orthorhombic CoTeO<sub>3</sub> (Pnma) / r²SCAN / ρ<sub>calc</sub>: 6.51 g/cc / E<sub>hull</sub> (compound itself excluded from the hull): 76 meV/atom / cohesive energy E<sub>c</sub>: 4.18 eV per atom
rhombohedral Cu<sub>2</sub>Cr<sub>3</sub>SbS<sub>8</sub> (R-3m) / r²SCAN / ρ<sub>calc</sub>: 4.36 g/cc / E<sub>hull</sub> (compound itself excluded from the hull): -23 meV/atom / cohesive energy E<sub>c</sub>: 3.94 eV per atom / Fermi-level density of states: 0.03 per eV per atom
orthorhombic LiNi<sub>2</sub>O<sub>4</sub> (Imma) / r2SCAN+U / ρ<sub>calc</sub>: 4.84 g/cc / E<sub>hull</sub> (compound itself excluded from the hull): -14 meV/atom
monoclinic Ag<sub>2</sub>HgGeSe<sub>3</sub>S (Cm) / r2SCAN+rVV10 / ρ<sub>calc</sub>: 6.30 g/cc / E<sub>hull</sub> (compound itself excluded from the hull): 24 meV/atom / cohesive energy E<sub>c</sub>: 3.02 eV per atom
cubic Sr<sub>6</sub>ZrO<sub>8</sub> (Fm-3m) / r2SCAN+rVV10 / ρ<sub>calc</sub>: 4.79 g/cc / E<sub>hull</sub> (compound itself excluded from the hull): 30 meV/atom / cohesive energy E<sub>c</sub>: 5.91 eV per atom
trigonal ScZr<sub>2</sub>N<sub>3</sub> (P-3m1) / r²SCAN / ρ<sub>calc</sub>: 6.29 g/cc / E<sub>hull</sub> (compound itself excluded from the hull): 12 meV/atom / Fermi-level density of states: 0.26 per eV per atom
CuAlGeS4 (I-4) / r²SCAN / ρ<sub>calc</sub>: 3.39 g/cc / E<sub>hull</sub> (compound itself excluded from the hull): 0 meV/atom / cohesive energy E<sub>c</sub>: 4.04 eV per atom [measured: CuAlGeS4 (tetragonal): density 3.4 g/cm³ (calculated from lattice parameters, X-ray)]
tetragonal ScNi<sub>2</sub>Si<sub>3</sub> (I4/mmm) / r²SCAN / ρ<sub>calc</sub>: 4.87 g/cc / E<sub>hull</sub> (compound itself excluded from the hull): 12 meV/atom / cohesive energy E<sub>c</sub>: 5.23 eV per atom / Fermi-level density of states: 0.37 per eV per atom
cubic Ca<sub>2</sub>RuH<sub>6</sub> (Fm-3m) / r²SCAN / ρ<sub>calc</sub>: 3.35 g/cc / E<sub>hull</sub> (compound itself excluded from the hull): -265 meV/atom / cohesive energy E<sub>c</sub>: 3.43 eV per atom [measured: density 3.32 g/cm³ (fluorite-type metal lattice)]
orthorhombic Cu<sub>2</sub>ZnGeSe<sub>2</sub>S<sub>2</sub> (Pmn2<sub>1</sub>) / r²SCAN / ρ<sub>calc</sub>: 5.03 g/cc / E<sub>hull</sub> (compound itself excluded from the hull): 7 meV/atom / cohesive energy E<sub>c</sub>: 3.50 eV per atom
cubic DyThNi<sub>4</sub> (F-43m) / r²SCAN / ρ<sub>calc</sub>: 11.28 g/cc / E<sub>hull</sub> (compound itself excluded from the hull): 53 meV/atom / Fermi-level density of states: 0.67 per eV per atom
monoclinic Ti<sub>4</sub>TaC<sub>4</sub> (C2/m) / r²SCAN / ρ<sub>calc</sub>: 6.74 g/cc / E<sub>hull</sub> (compound itself excluded from the hull): 0 meV/atom / cohesive energy E<sub>c</sub>: 7.30 eV per atom / Fermi-level density of states: 0.31 per eV per atom
Sc2Pt (Pnma) / r²SCAN / ρ<sub>calc</sub>: 7.76 g/cc / E<sub>hull</sub> (compound itself excluded from the hull): -57 meV/atom / cohesive energy E<sub>c</sub>: 5.62 eV per atom / Fermi-level density of states: 0.96 per eV per atom
cubic AlF<sub>3</sub> / r²SCAN / ρ<sub>calc</sub>: 3.00 g/cc / E<sub>hull</sub> (compound itself excluded from the hull): 10 meV/atom / cohesive energy E<sub>c</sub>: 5.42 eV per atom [measured: AlF3 (R-3c): cohesive energy 5.35 eV per atom (heats of formation); AlF3 (trigonal, R-3c): density 3.1 g/cm³]
monoclinic Ca<sub>2</sub>Fe<sub>7</sub>O<sub>11</sub> (C2/m) / r²SCAN / ρ<sub>calc</sub>: 5.13 g/cc / E<sub>hull</sub> (compound itself excluded from the hull): 30 meV/atom / cohesive energy E<sub>c</sub>: 5.32 eV per atom
orthorhombic ScPd<sub>3</sub>Sn (Cmcm) / r²SCAN / ρ<sub>calc</sub>: 9.47 g/cc / E<sub>hull</sub> (compound itself excluded from the hull): 4 meV/atom / cohesive energy E<sub>c</sub>: 4.71 eV per atom / Fermi-level density of states: 0.42 per eV per atom
monoclinic LaCF (C2/m) / r2SCAN+rVV10 / ρ<sub>calc</sub>: 5.74 g/cc / E<sub>hull</sub> (compound itself excluded from the hull): -17 meV/atom / cohesive energy E<sub>c</sub>: 6.52 eV per atom / Fermi-level density of states: 0.27 per eV per atom
monoclinic Bi<sub>3</sub>InS<sub>6</sub> (P2<sub>1</sub>/m) / rev-vdW-DF2 / ρ<sub>calc</sub>: 6.32 g/cc / E<sub>hull</sub> (compound itself excluded from the hull): 38 meV/atom
tetragonal Nb<sub>7</sub>V (I4/mmm) / r²SCAN / ρ<sub>calc</sub>: 8.26 g/cc / E<sub>hull</sub> (compound itself excluded from the hull): 31 meV/atom / cohesive energy E<sub>c</sub>: 6.19 eV per atom / Fermi-level density of states: 1.25 per eV per atom
tetragonal Mg<sub>4</sub>Te<sub>3</sub>Se (P-4m2) / r²SCAN / ρ<sub>calc</sub>: 3.65 g/cc / E<sub>hull</sub> (compound itself excluded from the hull): 15 meV/atom / cohesive energy E<sub>c</sub>: 3.17 eV per atom
orthorhombic Ce<sub>2</sub>Ru<sub>2</sub>Tl (Cmmm) / r²SCAN / ρ<sub>calc</sub>: 10.17 g/cc / E<sub>hull</sub> (compound itself excluded from the hull): 37 meV/atom / cohesive energy E<sub>c</sub>: 4.95 eV per atom / Fermi-level density of states: 0.85 per eV per atom
cubic In<sub>8</sub>SbAs<sub>7</sub> (F-43m) / r2SCAN+rVV10 / ρ<sub>calc</sub>: 5.62 g/cc / E<sub>hull</sub> (compound itself excluded from the hull): 12 meV/atom / cohesive energy E<sub>c</sub>: 3.17 eV per atom / Fermi-level density of states: 0.00 per eV per atom
alpha-Nb<sub>2</sub>C (Pnma) / r²SCAN / ρ<sub>calc</sub>: 7.78 g/cc / E<sub>hull</sub> (compound itself excluded from the hull): -65 meV/atom / cohesive energy E<sub>c</sub>: 7.42 eV per atom / Fermi-level density of states: 0.20 per eV per atom [measured: Nb2C (hexagonal): density 7.8 g/cm³ (298 K); Nb2C (hexagonal, P63/mmc): cohesive energy 8.1 eV per atom (atomization energy from thermochemical data at 298 K)]
Fe5Si3 (P63/mcm) / r²SCAN / ρ<sub>calc</sub>: 6.61 g/cc / E<sub>hull</sub> (compound itself excluded from the hull): 6 meV/atom / cohesive energy E<sub>c</sub>: 4.91 eV per atom / Fermi-level density of states: 0.55 per eV per atom [measured: density 6.46 g/cm³ (Mn5Si3 type)]